DFT results

[DFT-LDA] 2H-tin disulfide (P-3m1, #164): atomic volume = 21.8 Å³/atom